## Cs₂Sn₂IBrCl₄ [P4/mmm], superlattice period 1 + 1
revPBE results
remark: doubtful: it includes the strain energy of another functional's geometry
formation energy: -1.30 eV/atom

## PdPtGeSi [P2₁], superlattice period 2 + 2
MACE-MPA-0 (machine-learned potential) results
shear modulus (Hill average): 50.46 GPa
Young's modulus (Hill average): 135.6 GPa

## In2PBr [Pmn21]
DFT (PBEsol) results
lattice constant a: 4.133 Å
lattice constant b: 4.558 Å
lattice constant c: 11.27 Å
density: 5.329 g/cm³
mean distance to the nearest neighbour: 2.626 Å
mean distance from In to its 4 nearest neighbours: 2.761 Å

## SnS₂ (tin sulfide), two-dimensional crystal
r2SCAN meta-GGA results
calculated smallest direct gap: 2.169 eV